{"formula": "Pb3ZrNb2O9", "sg": "No. 99", "case": "+0.8% [001] uniaxial strain", "xc": "PBEsol", "a-axis length [Å]": 4.070, "c-axis length [Å]": 12.39, "D_calc [g/cm3]": 8.434, "avg. NN distance rNN [Å]": 2.146, "minimum first-shell distance around O [Å]": 1.966, "largest O–ligand distance in the first coordination shell [Å]": 2.224}